Calculated properties

compound  system  theory  remark  ¹⁷O quadrupolar coupling constant C_Q [MHz]
InGaZnO4 quenched into the amorphous state at 270 K ps⁻¹  O atom (bonded to 2 Ga and 2 Zn at 1.90 to 2.26 Å), undefected host, quenched structure no. 3  r2SCAN with semicore states  such values missed their lab check; a learned potential made the glass  4.40